Simulation summary

SiH₄ on the clean wurtzite ZnO(10-10) surface, non-dissociative adsorption, θ = 0.75 nm⁻² by r²SCAN+rVV10 (remark: at best metastable, as a reacted form is lower in r2SCAN+rVV10) => distortion energy of the surface on adsorption 0.07 eV, E(adsorbate in adsorbed geometry) − E(relaxed free adsorbate) 0.04 eV, adsorbate-surface interaction energy relative to the deformed fragments -0.64 eV, non-local van der Waals contribution to the adsorption energy -0.17 eV, adsorption ΔZPE 0.05 eV, top harmonic vibrational wavenumber of the adsorbate 2280 1/cm
RuCp2 adsorbed on α-cristobalite SiO2(101) with 4.9 single silanols per nm², coverage 0.61 per nm², intact by r²SCAN+rVV10 => distortion energy of the surface on adsorption 0.15 eV, E(adsorbate in adsorbed geometry) − E(relaxed free adsorbate) 0.03 eV, adsorbate-surface interaction energy relative to the deformed fragments -0.99 eV, non-local van der Waals contribution to the adsorption energy -0.42 eV
iPrOH adsorbed on Si(110), with one H on each top Si atom, non-dissociative adsorption, θ = 0.80 nm⁻² by r²SCAN+rVV10 => distortion energy of the surface on adsorption 0.01 eV, E(adsorbate in adsorbed geometry) − E(relaxed free adsorbate) 0.00 eV, adsorbate-surface interaction energy relative to the deformed fragments -0.31 eV, non-local van der Waals contribution to the adsorption energy -0.18 eV
OH adsorbed on fluorinated monoclinic HfO2(-111), with 18.3 F per nm², coverage 0.76 per nm², intact by r²SCAN+rVV10 (remark: the surface is metastable, as it has a lower form; a bond of the surface opens) => distortion energy of the surface on adsorption 3.74 eV, E(adsorbate in adsorbed geometry) − E(relaxed free adsorbate) 0.01 eV, adsorbate-surface interaction energy relative to the deformed fragments -4.65 eV, non-local van der Waals contribution to the adsorption energy 0.03 eV, adsorption ΔZPE 0.16 eV, top harmonic vibrational wavenumber of the adsorbate 3784 1/cm
pyridine adsorbed on bare TiN(111), ending in Ti, coverage 1.08 per nm², intact by r²SCAN+rVV10 (remark: may include a change of the slab's magnetic state; the slab's magnetism is unchecked; the slab's magnetism is probably much exaggerated) => distortion energy of the surface on adsorption 0.57 eV, E(adsorbate in adsorbed geometry) − E(relaxed free adsorbate) 7.34 eV, adsorbate-surface interaction energy relative to the deformed fragments -12.78 eV, non-local van der Waals contribution to the adsorption energy -0.64 eV
HCl on Ge(100)-(2×1) bearing a SH–H pair on every dimer in the same-side (non-alternating) arrangement along the row, non-dissociative adsorption, θ = 0.78 nm⁻² by r²SCAN+rVV10 => distortion energy of the surface on adsorption 0.05 eV, E(adsorbate in adsorbed geometry) − E(relaxed free adsorbate) 0.04 eV, adsorbate-surface interaction energy relative to the deformed fragments -0.43 eV, non-local van der Waals contribution to the adsorption energy -0.11 eV, adsorption ΔZPE 0.04 eV, top harmonic vibrational wavenumber of the adsorbate 2232 1/cm
BCl₃ adsorbate on non-crystalline InGaZnO₄ with an areal density of 6.9 OH groups per nm², non-dissociative adsorption, θ = 0.86 nm⁻² by r²SCAN+rVV10 (remark: one small patch, and a learned potential made the glass; the surface is metastable, as it has a lower form; a bond of the surface opens) => distortion energy of the surface on adsorption 2.25 eV, E(adsorbate in adsorbed geometry) − E(relaxed free adsorbate) 2.36 eV, adsorbate-surface interaction energy relative to the deformed fragments -7.03 eV, non-local van der Waals contribution to the adsorption energy -0.50 eV, adsorption ΔZPE 0.03 eV, top harmonic vibrational wavenumber of the adsorbate 1196 1/cm
TiBr₄/Mo(110), clean surface, non-dissociative adsorption, θ = 0.89 nm⁻² by r²SCAN+rVV10 (remark: partly dissociated, with a bond stretched by over 18%; at best metastable, as a reacted form is lower in r2SCAN+rVV10) => distortion energy of the surface on adsorption 0.34 eV, E(adsorbate in adsorbed geometry) − E(relaxed free adsorbate) 4.64 eV, adsorbate-surface interaction energy relative to the deformed fragments -9.77 eV, non-local van der Waals contribution to the adsorption energy -0.94 eV, adsorption ΔZPE 0.00 eV, top harmonic vibrational wavenumber of the adsorbate 287 1/cm
atomic Cl adsorbed on bare hexagonal La2O3(0001), coverage 0.83 per nm² by r²SCAN+rVV10 => distortion energy of the surface on adsorption 2.27 eV, adsorbate-surface interaction energy relative to the deformed fragments -4.17 eV, non-local van der Waals contribution to the adsorption energy -0.11 eV, adsorption ΔZPE 0.02 eV, top harmonic vibrational wavenumber of the adsorbate 193 1/cm
SiMe3(NHSiMe3) adsorbed on bare monoclinic ZrO2(-111), non-dissociative adsorption, θ = 0.75 nm⁻² by r²SCAN+rVV10 (remark: at best metastable, as a reacted form is lower in r2SCAN+rVV10) => distortion energy of the surface on adsorption 0.16 eV, E(adsorbate in adsorbed geometry) − E(relaxed free adsorbate) 0.46 eV, adsorbate-surface interaction energy relative to the deformed fragments -1.99 eV, non-local van der Waals contribution to the adsorption energy -0.72 eV
ZnEt2 adsorbed on hydroxylated α-Al2O3(0001), with 15.3 bridging OH per nm², non-dissociative adsorption, θ = 0.73 nm⁻² by r²SCAN+rVV10 => distortion energy of the surface on adsorption 0.12 eV, E(adsorbate in adsorbed geometry) − E(relaxed free adsorbate) 0.54 eV, adsorbate-surface interaction energy relative to the deformed fragments -1.54 eV, non-local van der Waals contribution to the adsorption energy -0.42 eV
acetone adsorbed on bare β-Mo2N(001), non-dissociative adsorption, θ = 0.69 nm⁻² by r²SCAN+rVV10 (remark: the surface is metastable, as it has a lower form) => distortion energy of the surface on adsorption 0.36 eV, E(adsorbate in adsorbed geometry) − E(relaxed free adsorbate) 2.91 eV, adsorbate-surface interaction energy relative to the deformed fragments -5.13 eV, non-local van der Waals contribution to the adsorption energy -0.47 eV